DFT results

PBEsol gives Rb2KNaCu2Sb2 (Pm) (using the Rb2KNaCu2As2 cell parameters) an electron band mass of 0.39 m_e.